Computed values

When a vanadium atom occupying a Ta lattice site in M'-type LuTaO4 (1 in every 4 substituted) is calculated with r2SCAN, the substitution energy is 2.25 eV.
We ran TM on a vanadium atom occupying a Ta lattice site (site 1 of 3) in Ta6MoC7 (C2/m) (1 in every 18 substituted) (remark: doubtful: it includes the strain energy of another functional's geometry) and found that its substitution energy is 0.50 eV.
We ran HSE06 on a Bi atom occupying an Al lattice site in D0a Cu3Al (1 in every 8 substituted) and found that its substitution energy is 1.70 eV.
When a Pb atom occupying an In lattice site (site 4 of 5) in In5GaTe4Se2 (P3m1) (1 in every 15 substituted) is calculated with rev-vdW-DF2 (remark: doubtful: it includes the strain energy of another functional's geometry), the substitution energy is 0.04 eV.
When a Sb atom occupying a Zn lattice site in BeZnSi2P4 (I-4) (1 in every 4 substituted) is calculated with vdW-DF2, the substitution energy is 4.07 eV.
We ran PBEsol on a Ti atom occupying a vanadium lattice site (14-fold site) in V2Ru3Fe3 (R3m) (1 in every 8 substituted) and found that its substitution energy is -0.60 eV.
When a Ni atom occupying an Au lattice site (site 3 of 3) in Pd2Au5Zn (Pbam) (1 in every 20 substituted) is calculated with PBEsol, the substitution energy is 0.44 eV.
We ran SCAN+rVV10 on a Hg atom occupying a Ga lattice site in GaBP2 (Pmc2_1) (1 in every 8 substituted) (remark: doubtful: it includes the strain energy of another functional's geometry) and found that its substitution energy is 1.77 eV.
When Hf substituting for Zr in ScZrBi (I4/mmm) (1 in 10) is calculated with HSE06, the substitution energy is 0.34 eV.
We ran PET-MAD-S 1.6 (machine-learned potential) on a Ga atom occupying a Hg lattice site in Ag2HgSiS4 (Pmn2_1) (1 in every 4 substituted) and found that its substitution energy is -0.78 eV.
When a S atom occupying a N lattice site (site 1 of 2) in CoN2O2I (Pnma) (1 in every 16 substituted) is calculated with LDA (remark: doubtful: it includes the strain energy of another functional's geometry), the substitution energy is 0.35 eV.
We ran r²SCAN+rVV10 on an As atom occupying a P lattice site in CaRuFeP2 (I-4m2) (1 in every 10 substituted) and found that its substitution energy is 0.80 eV.
When a Zr atom occupying a W lattice site (site 1 of 2) in TaW2MoP4 (P3m1) (1 in every 8 substituted) is calculated with BEEF-vdW (remark: doubtful: it includes the strain energy of another functional's geometry), the substitution energy is -1.81 eV.
When an As atom occupying a Se lattice site (next to 3 Pt) in HfPtS2Se2 (P3m1) (1 in every 8 substituted) is calculated with SevenNet-l3i5+D3(BJ) (machine-learned potential), the substitution energy is 0.22 eV.
When a W atom occupying a Cu lattice site in stannite Cu2CdSnSe4 (I-42m) (1 in every 8 substituted) is calculated with PET-OMat-S+D3(BJ) (machine-learned potential), the substitution energy is 3.04 eV.
We ran r2SCAN on a Cd atom occupying an Al lattice site (12-fold site) in Co5Al6 (C2/m) (1 in every 18 substituted) and found that its substitution energy is 2.13 eV.
We ran PET-OMat-S (machine-learned potential) on a substitutional Ni atom in hcp Ti (1 in every 36 substituted) and found that its substitution energy is -0.06 eV.
When a Ge atom occupying an As lattice site in Zr6FeAs2 (P31m) (1 in every 6 substituted) is calculated with r²SCAN+rVV10, the substitution energy is 0.94 eV.
We ran SevenNet-l3i5 (machine-learned potential) on a Cu atom occupying a Co lattice site (next to 4 Ge, 2 Pd and 6 Ti) in Ti2CoPdGe2 (Amm2) (1 in every 6 substituted) and found that its substitution energy is 0.32 eV.
We ran r²SCAN+D3(BJ)-ATM+SOC on Cl substituting for S (site 3 of 4) in Hg2Zn3S4Se (Cm) (1 in 20) (remark: doubtful: it includes the strain energy of another functional's geometry) and found that its substitution energy is 0.54 eV.
We ran r²SCAN+D3(BJ) on an O atom occupying a S lattice site (site 3 of 4) in Ta2WMoS8 (Imm2) (1 in every 16 substituted) and found that its substitution energy is -1.97 eV.
We ran LDA on a S atom occupying a Se lattice site (6-fold site) in Sc6ZrSe8 (I4/mmm) (1 in every 16 substituted) and found that its substitution energy is -0.98 eV.
When a Cu atom occupying a Pd lattice site in HfCoPdIn (F-43m) (1 in every 8 substituted) is calculated with PET-OMat-S (machine-learned potential), the substitution energy is 1.03 eV.
When an Au atom occupying a Mg lattice site in MgTiF6 (Fm-3m) (1 in every 8 substituted) is calculated with HSE06 (remark: doubtful: it includes the strain energy of another functional's geometry), the substitution energy is 10.04 eV.
When a Pb atom occupying a Sn lattice site in Be2Sn2P3As (C2) (1 in every 12 substituted) is calculated with PET-OMAD-S (machine-learned potential), the substitution energy is 0.91 eV.
When a Ti atom occupying a Hf lattice site (site 1 of 3) in Hf5N4 (R-3m) (1 in every 20 substituted) is calculated with HSE06, the substitution energy is 0.05 eV.
When a Bi atom occupying a Sn lattice site in CdSnPSb (P1) (1 in every 10 substituted) is calculated with PBEsol (remark: doubtful), the substitution energy is 0.95 eV.
When a Sn atom occupying an Ir lattice site in Sr4IrO6 (R-3c) (1 in every 4 substituted) is calculated with MS0 (remark: doubtful: it includes the strain energy of another functional's geometry), the substitution energy is -3.02 eV.
We ran HSE06 on Pt substituting for In in thortveitite-type In2Ge2O7 (C2/m) (1 in 6) and found that its substitution energy is 4.61 eV.
We ran HSE06 on a Hg atom occupying an In lattice site (12-fold site) in LaMnIn5 (P4/mmm) (1 in every 20 substituted) (remark: doubtful: it includes the strain energy of another functional's geometry) and found that its substitution energy is 0.00 eV.
We ran optB88-vdW on a S atom occupying a N lattice site in filled beta-Mn-type Mo3Pd2N (1 in every 4 substituted) (remark: doubtful: it includes the strain energy of another functional's geometry) and found that its substitution energy is 1.17 eV.
We ran HSE06 on a Nb atom occupying a Mo lattice site in MoInF6 (R-3) (1 in every 4 substituted) (remark: doubtful: two programs disagree under PBEsol) and found that its substitution energy is -1.40 eV.